cubic CaSc6Se8 in Fm-3m
functional: DFT (r2SCAN)
L* value: 45
CIE 1976 a* coordinate: -6
CIELAB b* (+ yellow, − blue): -26
colour coordinate C* (CIELAB): 27

trigonal WFeP8 in P-31c
functional: DFT (r2SCAN)
L* value: 73
CIE 1976 a* coordinate: 2
CIELAB b* (+ yellow, − blue): -2
colour coordinate C* (CIELAB): 2

Zr2NiP2 in P63/mmc
functional: DFT (r2SCAN)
L* value: 79
CIE 1976 a* coordinate: -7
CIELAB b* (+ yellow, − blue): 10
colour coordinate C* (CIELAB): 12

trigonal BaMgZn2Si2 in P-3m1
functional: DFT (r2SCAN)
L* value: 76
CIE 1976 a* coordinate: 0.00
CIELAB b* (+ yellow, − blue): -3
colour coordinate C* (CIELAB): 3

orthorhombic Ti3ZnO in Cmcm
functional: DFT (r2SCAN)
L* value: 78
CIE 1976 a* coordinate: 0.00
CIELAB b* (+ yellow, − blue): 2
colour coordinate C* (CIELAB): 2

Rb2AgPbF6 in Fm-3m
functional: DFT (r2SCAN)
L* value: 21
CIE 1976 a* coordinate: 49
CIELAB b* (+ yellow, − blue): 21
colour coordinate C* (CIELAB): 54

Y2ScCuAl3Ge2 in Amm2
functional: DFT (r2SCAN)
L* value: 78
CIE 1976 a* coordinate: 1
CIELAB b* (+ yellow, − blue): 0.00
colour coordinate C* (CIELAB): 1

tetragonal SrVCoAs2 in I-4m2
functional: DFT (r2SCAN)
L* value: 67
CIE 1976 a* coordinate: 0.00
CIELAB b* (+ yellow, − blue): -2
colour coordinate C* (CIELAB): 2

tetragonal Mo2FePt in P4/mmm
functional: DFT (r2SCAN)
L* value: 83
CIE 1976 a* coordinate: 2
CIELAB b* (+ yellow, − blue): -1
colour coordinate C* (CIELAB): 2

TaVMo2B4 in Amm2
functional: DFT (r2SCAN)
L* value: 77
CIE 1976 a* coordinate: 1
CIELAB b* (+ yellow, − blue): 5
colour coordinate C* (CIELAB): 5

rhombohedral BaPt2CuGa4 in R-3m
functional: DFT (r2SCAN)
L* value: 79
CIE 1976 a* coordinate: -1
CIELAB b* (+ yellow, − blue): 17
colour coordinate C* (CIELAB): 17

rhombohedral ZnGeAsP in R3m
functional: DFT (r2SCAN)
L* value: 65
CIE 1976 a* coordinate: 1
CIELAB b* (+ yellow, − blue): -2
colour coordinate C* (CIELAB): 2

tetragonal Hf2Ni2Sn in P4_2/mnm
functional: DFT (r2SCAN)
L* value: 79
CIE 1976 a* coordinate: 2
CIELAB b* (+ yellow, − blue): 3
colour coordinate C* (CIELAB): 3

hexagonal MnFe3 in P-6m2
functional: DFT (r2SCAN)
L* value: 79
CIE 1976 a* coordinate: 0.00
CIELAB b* (+ yellow, − blue): 0.00
colour coordinate C* (CIELAB): 0.00

Sc4AuPSe2 in P2/m
functional: DFT (r2SCAN)
L* value: 65
CIE 1976 a* coordinate: 2
CIELAB b* (+ yellow, − blue): 4
colour coordinate C* (CIELAB): 5

monoclinic Sr3Au8Al3 in C2/m
functional: DFT (r2SCAN)
L* value: 82
CIE 1976 a* coordinate: 2
CIELAB b* (+ yellow, − blue): 3
colour coordinate C* (CIELAB): 4